Relaxed structures from a DFT study of the reaction Al(CH3)3* → Al(CH3)2* + CH3* on Al/Sc-terminated Al3Sc(111) precovered with 4.3 N(CH3)2 per nm²

They can include metastable forms and reference structures, such as a clean host or a free molecule. Learned potentials proposed many of the starting structures, and made any amorphous part.

A slab (Al48C10H30N5Sc16), relaxed in rev-vdW-DF2 with the first 32 atoms held:
109
Lattice="11.5808 0 0 -5.7904 10.0292 0 0 0 27.5" pbc="T T F"
Sc 0 0 6
Al 2.895 0 6
Sc 5.79 0 6
Al 8.686 0 6
Al -1.448 2.507 6
Al 1.448 2.507 6
Al 4.343 2.507 6
Al 7.238 2.507 6
Sc -2.895 5.015 6
Al 0 5.015 6
Sc 2.895 5.015 6
Al 5.79 5.015 6
Al -4.343 7.522 6
Al -1.448 7.522 6
Al 1.448 7.522 6
Al 4.343 7.522 6
Al 1.448 0.836 8.364
Al 4.343 0.836 8.364
Al 7.238 0.836 8.364
Al 10.133 0.836 8.364
Sc 0 3.343 8.364
Al 2.895 3.343 8.364
Sc 5.79 3.343 8.364
Al 8.686 3.343 8.364
Al -1.448 5.85 8.364
Al 1.448 5.85 8.364
Al 4.343 5.85 8.364
Al 7.238 5.85 8.364
Sc -2.895 8.358 8.364
Al 0 8.358 8.364
Sc 2.895 8.358 8.364
Al 5.79 8.358 8.364
Sc 2.952 1.714 10.71
Al 5.814 1.685 10.674
Al -1.445 4.181 10.706
Al 7.251 4.216 10.734
Al -2.852 6.703 10.747
Sc 5.848 6.739 10.691
Al -1.452 9.192 10.726
Al 1.479 9.191 10.694
Al 0.018 1.653 10.787
Al 1.485 4.184 10.757
Sc 0.025 6.695 10.776
Al 2.898 6.688 10.818
Al 4.389 9.223 10.77
Sc 8.715 1.701 10.852
Al 4.375 4.199 10.864
Al -4.306 9.218 10.86
Al -0.073 4.802 12.932
Al 2.987 0.03 13.025
Al 1.324 2.453 12.975
Al 7.027 2.538 12.998
Al 5.843 5.085 13.02
Al 4.286 7.496 12.952
Al 2.805 9.844 13.039
Sc 0.004 10.025 12.986
Al -1.476 7.588 13.145
Sc 8.69 4.946 13.183
Al 4.406 2.508 13.425
Al -4.218 7.52 13.351
Al 1.349 7.512 13.44
Sc 2.845 4.979 13.486
Sc 5.791 9.961 13.546
Al 10.047 2.487 13.838
N 3.709 3.446 15.041
N 8.883 3.652 15.031
N 1.905 6.441 15.049
H -1.832 5.622 15.101
N -4.835 8.378 15.053
N 10.664 1.233 15.249
H 2.276 1.908 15.311
H 0.33 5.037 15.299
H 5.262 6.885 15.324
H 5.342 4.769 15.414
H 3.421 7.863 15.431
H -3.231 9.749 15.42
H 3.172 9.98 15.443
H 7.652 1.963 15.468
H 0.422 2.808 15.711
C -2.288 4.847 15.766
C 2.971 2.518 15.904
C 7.994 2.905 15.925
C 0.883 5.793 15.876
C 6.049 7.395 15.894
C -3.805 8.96 15.927
C 9.811 0.329 16.035
C 4.61 4.154 15.957
C 2.651 7.305 15.972
C -0.14 2.015 16.22
H 7.104 3.503 16.17
H 8.424 5.314 16.265
H 0.151 6.524 16.279
H 6.75 6.623 16.274
H -3.071 8.198 16.267
H 3.666 1.83 16.43
H 4.595 9.491 16.399
H -1.523 4.641 16.538
H 1.977 8.036 16.467
H 5.171 3.439 16.591
H 4.037 4.81 16.64
H 2.395 3.062 16.675
H 1.352 5.279 16.738
H 0.577 1.389 16.783
H 3.141 6.713 16.768
H 5.587 7.87 16.78
H -4.274 9.399 16.829
H 9.391 0.831 16.926
H 8.502 2.662 16.878
H -0.809 2.491 16.965
